{"compound": "oxygen at the Σ5 (001) twist grain boundary in face-centered cubic iridium", "system": "0.74 nm² per solute atom", "method": "r2SCAN meta-GGA", "remark": "this method missed its lab check", "ΔE_seg for the most stable segregation site, bulk Ir substitutional reference (negative = attractive) [eV]": -1.39}